DFT (PBEsol) run on tetragonal AlPt₂Mg (P4/mmm, No. 123), (1 1 0) facet, slab thickness = 4.1 Å finished: surface energy = 1.69 J/m²
DFT (PBEsol) run on orthorhombic Al₆Fe₅ (Immm, No. 71), (0 0 1) facet, slab thickness = 5.9 Å finished: surface energy = 2.15 J/m²
hybrid DFT (HSE06) run on orthorhombic Ga₂Mg₄Sr (Cmmm, No. 65), (1 0 0) facet, slab thickness = 6.8 Å (remark: doubtful: it includes the strain energy of another functional's geometry) finished: surface energy = 0.90 J/m²
r²SCAN+rVV10 run on Hf3CoGa3 (C2/m), (001) surface, 12.4 Å film finished: surface energy = 2.34 J/m²
DFT (PBEsol) run on monoclinic Tl₂Li₃Br₅ (C2/m, No. 12), (0 1 0) facet, slab thickness = 8.3 Å finished: surface energy = 0.19 J/m²
TM run on trigonal Al₂BP₂As (P3m1, No. 156), (11-20) facet, slab thickness = 9.2 Å (remark: doubtful: it includes the strain energy of another functional's geometry) finished: surface energy = 0.89 J/m²
hybrid DFT (HSE06) run on trigonal SnHgSe (P3m1, No. 156), (11-20) facet, slab thickness = 10.3 Å finished: surface energy = 0.10 J/m²
vdW-DF-cx run on BaCu2P2 (P4/nmm), (100) surface, 6.3 Å film (remark: doubtful: it includes the strain energy of another functional's geometry) finished: surface energy = 1.10 J/m²
hybrid DFT (HSE06) run on Y2PdCuAl4 (Amm2), (010) surface, 6.4 Å film (remark: doubtful: it includes the strain energy of another functional's geometry) finished: surface energy = 1.60 J/m²
DFT (r2SCAN) run on monoclinic Cd₅MgTe₆ (Cm, No. 8), (0 1 0) facet, slab thickness = 20.6 Å finished: surface energy = 0.27 J/m²
SG4 run on Nb5Mo (Cmmm), (010) surface, 6.8 Å film finished: surface energy = 2.52 J/m²
r²SCAN+SOC run on monoclinic Ga₆PAs₅ (C2, No. 5), (1 0 0) facet, slab thickness = 6.0 Å (remark: doubtful: it includes the strain energy of another functional's geometry) finished: surface energy = 0.77 J/m²
hybrid DFT (HSE06) run on orthorhombic Ga₅NiIr₆ (Immm, No. 71), (0 0 1) facet, slab thickness = 12.7 Å (remark: doubtful: it includes the strain energy of another functional's geometry) finished: surface energy = 1.70 J/m²
PET-OMat-S (machine-learned potential) run on trigonal V₂UO₆ (P-31m, No. 162), (11-20) facet, slab thickness = 9.9 Å finished: surface energy = 1.06 J/m²
DFT (LDA) run on tetragonal GaNb (I4₁/amd, No. 141), (0 0 1) facet, slab thickness = 4.9 Å (remark: doubtful: it includes the strain energy of another functional's geometry) finished: surface energy = 1.87 J/m²
MS-PBEl run on Zr2O (P-3m1), (11-20) surface, 6.5 Å film (remark: doubtful: it includes the strain energy of another functional's geometry) finished: surface energy = 1.82 J/m²
HSEsol run on tetragonal Pd₅NbMg₄ (P4/mmm, No. 123), (1 1 0) facet, slab thickness = 8.3 Å (remark: doubtful: it includes the strain energy of another functional's geometry) finished: surface energy = 1.47 J/m²
hybrid DFT (HSE06) run on monoclinic CaTa₂O₆ (calcium metatantalate) (C2/m, No. 12), (0 1 0) facet, slab thickness = 5.7 Å finished: surface energy = 1.05 J/m²
BEEF-vdW run on La3PAs2 (Immm), (100) surface, 8.6 Å film (remark: doubtful: it includes the strain energy of another functional's geometry) finished: surface energy = 1.14 J/m²
MACE-MPA-0 (machine-learned potential) run on tetragonal ZnCo₂Sc₃ (P4/mmm, No. 123), (1 0 1) facet, slab thickness = 5.9 Å finished: surface energy = 1.63 J/m²
DFT (LDA) run on Ca4PBr5 (C2/m), (010) surface, 6.2 Å film (remark: doubtful: it includes the strain energy of another functional's geometry) finished: surface energy = 0.68 J/m²
SevenNet-0 (machine-learned potential) run on monoclinic BiSrO₂Br (P2₁/m, No. 11), (0 1 0) facet, slab thickness = 10.6 Å finished: surface energy = 0.41 J/m²
hybrid DFT (HSE06) run on Cs2SrZn2S4 (C2/m), (010) surface, 4.1 Å film finished: surface energy = 0.39 J/m²
DFT (PBEsol) run on CdHg2ZnS4 (P3m1), (11-20) surface, 8.1 Å film finished: surface energy = 0.27 J/m²